Simulation summary

At the ωB97M-V//ωB97X-D3(BJ) level, gaseous Mg(OMe) (name: methoxomagnesium) shows a Mg 3s character of the excess-electron orbital in the relaxed anion of 82 %, a fraction of the relaxed anion's excess-electron orbital outside the occupied free-atom shells of 13 % and an rms radius of the anion orbital holding the extra electron after geometry relaxation of 2.3 angstrom.
At the ωB97M-V//ωB97X-D3(BJ) level, gaseous MgH(iPr) (name: hydrido(isopropyl)magnesium) shows a Mg 3s character of the excess-electron orbital in the relaxed anion of 36 %, a H 1s character of the excess-electron orbital in the relaxed anion of 11 %, a C 2p character of the excess-electron orbital in the relaxed anion of 6 %, a fraction of the relaxed anion's excess-electron orbital outside the occupied free-atom shells of 45 % and an rms radius of the anion orbital holding the extra electron after geometry relaxation of 2.9 angstrom.